{"compound": "hexagonal MoSeTe", "space_group": "P6_3mc", "method": "PET-OMAD-S+D3(BJ) (machine-learned potential)", "E_form [eV per atom]": -0.5}